Calculated properties

Compound & Symmetry & System & Theory & Remark & Result \\
\hline
TiWZr₂Se₈ & - & isolated sheet & PBEsol & doubtful: the average over energy may be far from the value at the Fermi level itself, and can even change the other way & density of electronic states g(E) within roughly 0.2 eV on either side of the Fermi level 0.521 states/eV per atom \\
β-tin Ge & - & - & r2SCAN & - & density of electronic states g(E) within roughly 0.2 eV on either side of the Fermi level 0.383 states/eV per atom; mean Fermi speed 13.87 10⁵ m/s \\
PbCo₃Ti₃Si₂ & No. 189 & - & SCAN & - & density of electronic states g(E) within roughly 0.2 eV on either side of the Fermi level 0.720 states/eV per atom \\
WMo3N4 & P2/m & +2.4% biaxial strain in the (010) plane & r2SCAN+D3(BJ)-ATM & - & density of electronic states g(E) within roughly 0.2 eV on either side of the Fermi level 0.488 states/eV per atom \\
AlGaAs₂ & No. 123 & - & PBEsol & - & density of electronic states g(E) within roughly 0.2 eV on either side of the Fermi level 0.494 states/eV per atom; mean Fermi speed 6.818 10⁵ m/s \\
NbN & Fm-3m & - & rSCAN & - & density of electronic states g(E) within roughly 0.2 eV on either side of the Fermi level 0.447 states/eV per atom \\
PdCoNi6 & R-3m & at 5 GPa & PBEsol & - & density of electronic states g(E) within roughly 0.2 eV on either side of the Fermi level 1.532 states/eV per atom; degree of spin polarisation around EF -65.06 %; largest single-site spin moment (m_max) 1.862 μB \\
EuZn2Ge2 & P4/nmm & +3% shear strain between [110] and [001] & PBE & doubtful & density of electronic states g(E) within roughly 0.2 eV on either side of the Fermi level 0.479 states/eV per atom; degree of spin polarisation around EF 54.90 % \\